Within r2SCAN meta-GGA, Mg3ZnSe4 (space group No. 8) is found to have an effective mass of electrons of 0.20 mₑ.

TaVNb2O10 (space group No. 8) was studied in rSCAN (remark: doubtful: the cells may differ in a second way, such as a distortion that only some of them made, so their differences needn't come from the stated change), where its effective mass of electrons equals 0.88 mₑ.

Pb2ZrHfO6 (space group No. 160) was studied in r2SCAN meta-GGA, where its effective mass of electrons equals 0.36 mₑ.

LiBiO2 (space group No. 194) was studied in r2SCAN meta-GGA, where its effective mass of electrons equals 0.42 mₑ.